First-principles data

intermetallic ScPd2Ni in P4/mmm, moments aligned ferromagnetically by r2SCAN → density of states within about 0.4 eV of the Fermi level 0.673 states/eV per atom, spin polarisation near the Fermi level -43.70 %, largest spin moment on one atom 0.412 μB
zirconium niobium magnesium carbide Zr3NbMg2C2 in P-6m2 by PBEsol → density of states within about 0.4 eV of the Fermi level 0.693 states/eV per atom, highest zone-centre vibration of the computed cell 602.5 cm⁻¹, energy relative to the P3m1 order with 17% unlike pairs -6.991 meV/atom